Simulation summary

crystal & symmetry & case & theory & calculated E_gap [eV] \\
\hline
KTlIn2F4 & Pm & - & HISS+SOC & 1.3 \\
HfRh2Cu & Fm-3m & - & HSE06 & 0.0 \\
Ni2Te & Cmcm & - & r2SCAN+rVV10 & 0.0 \\
tetragonal barium peroxide & I4/mmm & +0.75% uniaxial strain along [001] & revPBE0 & 4.7 \\
MnFeB2 & Amm2 & +4.5% biaxial strain in the (001) plane, other dimensions held & HISS & 0.0 \\
CaLaIr & I4mm & on the lattice of CaLaNi & LDA (VWN) & 0.0 \\
Cs5AuBr4 & I4/mmm & - & r2SCAN+D3(BJ)-ATM & 3.1 \\
TiRhCo2 & I4/mmm & at 4.5 GPa & HSE06 & 0.0 \\